Calculated properties

Task: estimate the DFT-r2SCAN result for Zr4CoCu3Si4As4 (No. 111).
Answer: mass per unit volume 6.63 g/cm3, cohesive energy per atom 4.99 eV/atom and N(EF) 0.187 per eV per atom

Task: estimate the r2SCAN, harmonic result for TaW2B (No. 59).
Answer: maximum phonon energy ħω_max (r²SCAN) 688 cm-1, r2SCAN frequency of the softest cell-doubling mode (imaginary shown as negative) 24 cm-1 and r2SCAN upper-to-lower edge frequency ratio of the lowest phonon band gap (1 if no gap) 2.15

Task: estimate the the Bethe-Salpeter equation for an X-ray absorption spectrum (on r2SCAN's bands) result for CAsOF7 (No. 8).
Answer: Bethe–Salpeter C 1s photoabsorption cross section at the lowest-energy peak 9.90 Mb

Q: What does r2SCAN+rVV10 give for TlBi3Te2I6(201) (No. 7)?
A: The γ_surf is 0.26 J/m^2.

Q: What does r2SCAN, from the optical spectrum give for LaMg2N2 (P-3m1)?
A: The intraband plasma frequency is 4.05 eV.

Task: estimate the DFT-r2SCAN result for TiNiPt2(221) (No. 123) (without spin polarization).
Answer: workfunction 4.64 eV

Task: estimate the DFT-r2SCAN result for Mg3GeSb4(BF4)4F18 (No. 148).
Answer: ion-clamped dielectric constant (r²SCAN) 2.26

Q: What does r2SCAN+rVV10 give for Be3SiAs2Te2 (No. 122)?
A: The E_f is -0.36 eV/atom.

Task: estimate the HSE06+D3 result for Bi2Sn2Se5 (P-3m1) (remark: without spin-orbit coupling).
Answer: calculated E_gap 0.38 eV

Q: What does r2SCAN+rVV10 give for Mg2HfN2 (No. 186)?
A: The mass per unit volume is 6.34 g/cm3, the E_hull (compound itself excluded from the hull) is 114 meV/atom, the cohesive energy per atom is 5.26 eV/atom and the N(EF) is 0.18 per eV per atom.

Q: What does DFT-r2SCAN give for Sr3Sc2Ir2O12(110) (No. 86)?
A: The γ_surf is 1.29 J/m^2.

Task: estimate the DFT-r2SCAN result for LiTl2CoF6(331) (No. 225).
Answer: γ_surf 0.29 J/m^2

Q: What does DFT-r2SCAN give for ZrTi5N6 (No. 12)?
A: The G is 184 GPa and the modulus of elasticity in tension is 453 GPa.

Q: What does DFT-r2SCAN give for CuIn4Se6 (No. 1)?
A: The mass per unit volume is 5.21 g/cm3, the E_hull (compound itself excluded from the hull) is 31 meV/atom and the cohesive energy per atom is 3.22 eV/atom.

Task: estimate the DFT-r2SCAN result for KSnBi (R3m).
Answer: bulk elastic modulus 22 GPa

Q: What does r2SCAN+rVV10 give for Ca4SnTe5 (No. 166)?
A: The G is 27 GPa and the modulus of elasticity in tension is 67 GPa.

Task: estimate the r2SCAN+rVV10 result for KAgThS3 (No. 63).
Answer: mass per unit volume 5.14 g/cm3, E_hull (compound itself excluded from the hull) -10 meV/atom and cohesive energy per atom 4.88 eV/atom

Task: estimate the DFT-r2SCAN result for Cs6K4Pd3Pt2C10 (No. 12).
Answer: mass per unit volume 4.36 g/cm3 and E_hull (compound itself excluded from the hull) 10 meV/atom

Q: What does a photodiode's simulation (drift-diffusion, with HSE06's gap and AMSET on r2SCAN's bands) give for CdZn5Se3S3 (No. 25) (wavelength: 405, thickness: 500, diameter: 20, bias: 1.2, gap: HSE06, bands: semilocal)?
A: The quantum efficiency η at λ = 405 nm is 95 % and the J_sat is 7052.8 A/cm².

Q: What does r2SCAN+U with independent particles and r2SCAN+U's gap, where absorption reaches 1 per μm give for Ti2O3 (No. 61) (remark: by direct transitions alone, 0.07 eV above the indirect gap)?
A: The threshold energy hν for an absorption coefficient of 1 per micron is 1.29 eV.

Task: estimate the a photodiode's simulation (drift-diffusion, with HSE06's gap and AMSET on r2SCAN's bands) result for HgZnAsI (No. 33) (wavelength: 355, thickness: 2000, diameter: 80, bias: 5, gap: HSE06, bands: semilocal).
Answer: bandwidth (BW) as a photodiode 3.68 GHz, quantum efficiency η at λ = 355 nm 100 %, bandwidth-efficiency product 3.68 GHz and J_sat 228.5 A/cm²

Q: What does r2SCAN+rVV10 give for the (01-11) surface of AuSn2 (P-3m1)?
A: The γ_surf is 0.69 J/m^2.

Q: What does r2SCAN+rVV10 give for TiSeO4 (Pna21)?
A: The net magnetic moment μ is 0.00 Bohr magnetons per atom.

Task: estimate the DFT-HSE06 result for HgTiO3 (No. 167).
Answer: calculated direct gap Eg^dir 2.79 eV and calculated band gap with SOC 2.73 eV

Task: estimate the DFT-r2SCAN result for TlLaTeSe(100) (No. 216).
Answer: γ_surf 0.29 J/m^2

Q: What does DFT-HSE06 give for Ba2Sr2Ga5AlO12Te (C2)?
A: The calculated direct gap Eg^dir is 3.01 eV and the calculated band gap with SOC is 2.85 eV.

Q: What does DFT-r2SCAN give for ScMn2 (No. 63)?
A: The V/N is 17.3 Å³ per atom.

Q: What does DFT-r2SCAN give for CsBaP (No. 62)?
A: The V/N is 39.0 Å³ per atom.

Task: estimate the r2SCAN+U result for Mo2O5 (No. 15) (gap: HSE06, wavelength: 193, thickness: 500).
Answer: calculated EP at the smallest direct gap 0.22 eV

Task: estimate the DFT-r2SCAN result for the (01-18) surface of PtAu4 (R-3m).
Answer: γ_surf 1.02 J/m^2

Task: estimate the linear response in r2SCAN result for Nb3As2Te2 (No. 166).
Answer: λ 0.81

Task: estimate the AMSET in r2SCAN with spin-orbit coupling result for Si3As2S3 (Imm2) (temperature: 300, carriers: holes, doping: 19).
Answer: p-type carrier mobility at 300 K computed with AMSET 157 cm²/Vs, thermoelectric power from AMSET for 10¹⁹ holes/cm³ at 300 K 239 uV/K and peak thermoelectric power factor (PF) for holes calculated with AMSET at 300 K 12.0 μW/(cm K²)